Computed values

crystal, space group, case, functional, specific surface energy [J/m²]
NaAu2CdGe2, Imm2, "(100) face, slab thickness = 6.4 Å", DFT-PBE, 0.53